formula, symmetry, system, theory, calculated band gap [eV]
TaPtS2Se2, Cm, "sheet, 2 layers", HSE12s, 0.00